Calculations on tetragonal Al2 Sn1 in I4/mmm with rev-vdW-DF2 (remark: doubtful: it relaxed to a cell whose proportions differ from the given one's by over 8%) yield a V/N of 21.5 Å³ per atom.
With PBEsol, we obtain for orthorhombic Al3 As2 Sb1 in C222 a V/N of 24.9 Å³ per atom.
Calculations on orthorhombic ordered ZrSi0.5Ge0.5 in Pmmm with r2SCAN yield a V/N of 18.8 Å³ per atom.
Calculations on trigonal Nb1 Pt1 S4 in P-3m1 with LDA yield a V/N of 17.8 Å³ per atom.